Simulation summary

Task: estimate the r²SCAN with spin–orbit coupling result for holes in hexagonal Li2O2 [P63/mmc].
Answer: Seebeck coefficient at 600 K and a carrier concentration of 1e+18 cm⁻³ 850 μV/K, Seebeck coefficient at 600 K and a carrier concentration of 1e+19 cm⁻³ 652 μV/K, Seebeck coefficient at 600 K and a carrier concentration of 1e+20 cm⁻³ 454 μV/K and Seebeck coefficient at 600 K and a carrier concentration of 1e+21 cm⁻³ 257 μV/K

Q: What does r²SCAN+U and HSE06 give for MoSnF6 [C2/m, no. 12] (remark: has imaginary modes)?
A: The highest LO frequency of the IR-active modes is 632 cm^-1.

Q: What does r²SCAN with spin–orbit coupling give for conduction electrons in MgBi2Ba3O9 [P-3m1, no. 164] (remark: The undoped crystal's own electrons and holes change the coefficient by 10 μV/K or more up to 10¹⁹ per cm³ at 300 K, up to 10¹⁹ at 600 K and up to 10²⁰ at 900 K, and the second set's often at heavier doping and lower temperature too. Those values hang on the overlap, and on giving electrons and holes the same relaxation time. r2SCAN can close a real gap. HSE06 gives these bands a gap of 0.74 eV)?
A: The peak relaxation-time-normalized power factor at 300 K is 0.95 ×10¹⁰ W/(m K² s), the peak relaxation-time-normalized power factor at 600 K is 3.1 ×10¹⁰ W/(m K² s) and the peak relaxation-time-normalized power factor at 900 K is 6.1 ×10¹⁰ W/(m K² s).

Q: What does r²SCAN give for GaCa3P3 [Cmce, no. 64] (at T = 300 K)?
A: The 50% quantile of the κ_L-weighted phonon frequency distribution is 45 cm^-1 and the 90% quantile of the κ_L-weighted phonon frequency distribution is 137 cm^-1.

Task: estimate the r²SCAN result for hexagonal WC [P-6m2].
Answer: coefficient of thermal expansion (CTE) in the a direction at 300 K 3.7 ppm/K, α_b (300 K) 3.7 ppm/K and linear thermal expansion coefficient along the c axis at 300 K 3.4 ppm/K
In experiments on it, the linear thermal expansion coefficient is 4.9 10⁻⁶/K (hexagonal, single crystal, in the basal plane, 293 to 1073 K) and the linear thermal expansion coefficient is 4.2 10⁻⁶/K (simple hexagonal, along c, 273 to 1073 K).

Q: What does PBEsol on HSE06 bands with spin–orbit coupling give for mobile holes (h⁺) in Zn4SeS3 [P-43m, no. 215]?
A: The drift mobility μ_d at T = 300 K is 54 cm²/Vs, the density-of-states-weighted mobility at 300 K is 74 cm²/Vs, the diffusion coefficient D at 300 K is 1.4 cm²/s, the momentum scattering time (300 K) is 25 fs, the relative contribution of the acoustic branches to electrical resistivity (nearest 5%) is 10 and the conductivity effective mass at 300 K is 0.82 m₀.

Q: What does HSE06 with spin–orbit coupling give for conduction electrons in strontium chlorate [Fdd2, no. 43]?
A: The Seebeck coefficient at 300 K and a carrier concentration of 1e+18 cm⁻³ is -646 μV/K, the Seebeck coefficient at 300 K and a carrier concentration of 1e+19 cm⁻³ is -448 μV/K, the Seebeck coefficient at 300 K and a carrier concentration of 1e+20 cm⁻³ is -256 μV/K and the Seebeck coefficient at 300 K and a carrier concentration of 1e+21 cm⁻³ is -96 μV/K.

Q: What does r²SCAN+U give for CrCoLa2O6 [P2_1/c, no. 14] (at T = 300 K)?
A: The median phonon MFP for thermal transport is 42 nm, the median v_g (heat carriers) is 3.2 km/s and the median lifetime of heat-carrying phonons is 12 ps.

Q: What does r²SCAN give for MoCa3N4 [Pmn2_1, no. 31]?
A: The rms atomic displacement of calcium per Cartesian direction at 298 K is 0.088 angstrom, the rms atomic displacement of molybdenum per Cartesian direction at 298 K is 0.070 angstrom and the rms atomic displacement of nitrogen per Cartesian direction at 298 K is 0.091 angstrom.

Task: estimate the r²SCAN result for NaPr2(SO4)2F3 [C2/c].
Answer: average self-force constant of Na 36 N/m, average self-force constant of Pr 211 N/m, average self-force constant of S 1251 N/m, average self-force constant of O 368 N/m and average self-force constant of F 102 N/m

Task: estimate the r²SCAN+rVV10 result for CuSr2O2Br2 [I4/mmm, no. 139].
Answer: convex hull distance ΔE_hull 0.0 meV per atom, cohesive energy 4.62 eV/atom and ρ 5.26 g cm⁻³

Q: What does r²SCAN give for Pd2B [Pnnm, no. 58]?
A: The upper limit of the phonon spectrum is 663 cm^-1, the mean vibrational frequency is 262 cm^-1, the first-moment Debye temperature is 503 K, the largest phonon band gap is 190 cm^-1, the vibrational zero-point energy is 48.7 meV per atom and the specific heat c_v at 298 K is 0.282 J/(g K).